First-principles data

an individual Os atom on the (111) surface of Cu was studied in DFT-PBEsol (remark: the same calculation in r2SCAN+rVV10 missed its lab check on barriers), where its hopping barrier along the easiest diffusion direction equals 0.052 eV.